DFT results

O<sub>8</sub>PbS<sub>2</sub> (C2/m)
functional: LDA
calculated band gap: 1.20 eV

Li<sub>2</sub>NaRh<sub>3</sub>Se<sub>6</sub> (R-3)
functional: MACE-MPA-0+D3(BJ) (machine-learned potential)
lowest optical-branch frequency at the BZ center (negative for an imaginary mode): 80.12 1/cm

Ti2Cr2N3 (I4/mmm)
functional: r2SCAN
density of electronic states g(E) within roughly 0.2 eV on either side of the Fermi level: 0.584 states/eV per atom

SiCl3 (R-3), +2.25% shear strain between [1-100] and [11-20]
functional: rev-vdW-DF2
calculated minimum direct band gap: 5.014 eV

FeHf<sub>5</sub> (C2/m)
functional: SevenNet-l3i5 (machine-learned potential)
volume per atom: 20.3 Å3/atom

Co<sub>4</sub>Ni (I4/mmm)
functional: PET-OMat-S (machine-learned potential)
volume per atom: 10.8 Å3/atom

MgSe (R3m)
functional: N12
reciprocal of the direction-averaged inverse hole effective mass: 0.564 m_e

Zr2WGe6 (C222)
functional: r2SCAN+SOC
ΔH<sub>f</sub>: -0.29 eV/atom